Simulation summary

## gas-phase electron-impact dissociative ionization e + MoO2I2 → MoOI2⁺ + O + 2e
ωB97M-V//ωB97X-D3(BJ) results
remark: not checked against measurements
E_th (thermochemical, 0 K): 14.52 eV

## Si DB with three Si nearest neighbours near the interface of Si(001)/SiO2/HfO2:La, 0.7 Å into the Si from interface 4, the lower (001) face of Si against SiO2
HSE06 results
remark: one site in one model; this method failed its lab check
vertical trap level E_T − E_V(Si) for charge 0 → -1: 1.25 eV
structural relaxation energy after vertical charging, q = 0 to q = -1: 0.21 eV
vertical trap level E_T − E_V(Si) for charge -1 → 0: 0.70 eV
structural relaxation energy after vertical charging, q = -1 to q = 0: 0.35 eV
configuration-coordinate difference ΔQ between the 0 and -1 charge states: 2.6 amu^½ Å

## gaseous MoOI2⁺, doublet, cation of: diiodooxomolybdenum
ωB97X-D3(BJ) results
Mo partial atomic charge (Hirshfeld): 0.81 e
O partial atomic charge (Hirshfeld): -0.18 e
Hirshfeld atomic charge of each I: 0.18 e
Hirshfeld ρ_s(Mo): 0.90
Hirshfeld ρ_s(O): -0.03
Hirshfeld spin population per I atom: 0.06

## gas-phase ion-pair formation e⁻ + Si(vinyl)F → Si(vinyl)⁺ + F⁻ + e⁻
PBE0-D3(BJ)//ωB97X-D3(BJ) results
remark: not checked against measurements
E_th (thermochemical, 0 K): 9.69 eV